First-principles data

Compound & Space group & Case & Theory & Calculated bandgap energy [eV] \\
\hline
SnGe3 & P3m1 & +1.6% biaxial strain in the (0001) plane & PBEsol+SOC & 0.00 \\